Simulation summary

Crystal & Symmetry & System & Functional & Result \\
\hline
Lu$_3$In$_5$ & No. 65 & - & HSE06 & ΔE$_f$ -0.44 eV atom⁻¹ \\
HfNi$_2$As$_2$ & No. 164 & - & r2SCAN & average volume per atom 15.8 Å³/atom \\
MoSi2-type Ti2Pd & I4/mmm & (101) surface, 8.8 Å film & PBEsol+DMFT & highest long-lived on-site d-electron moment in the paramagnetic (PM) phase 0.422 μ_B; largest unscreened (instantaneous) d-shell local moment 1.744 μ_B; ratio of the quasiparticle effective mass to the band mass 1.274 \\
ScNiSi$_3$ & No. 65 & - & r2SCAN & average volume per atom 15.1 Å³/atom \\